InAgRb₂Cl₆ double perovskite; r2SCAN+rVV10 shifted to the HSE06 gap; direct-transition absorption coefficient α(589 nm) 0.00 per μm; ideal solar conversion efficiency of a 0.5 micron thick PV cell without phonon-assisted absorption 5.4 %